DFT results

Within r2SCAN, Al₅WO₉ [P-3] is found to have a mass of Ni taken up in step 1 relative to initial sample mass of 15.2 %.